First-principles data

Within r²SCAN, from the optical spectrum, Co2Fe [P4/mmm] is found to have a Drude plasma energy ħω_p of 7.19 eV.
Within r²SCAN, from the optical spectrum, Sr2TaNb4O9 [P4/mmm] is found to have a Drude plasma energy ħω_p of 3.03 eV.
IrTi5 [Cmmm] was studied in r²SCAN+D4, from the optical spectrum, where its Drude plasma energy ħω_p equals 2.77 eV.
Within r²SCAN, from the optical spectrum, Zr2Fe3Si [P63/mmc] is found to have a Drude plasma energy ħω_p of 2.83 eV.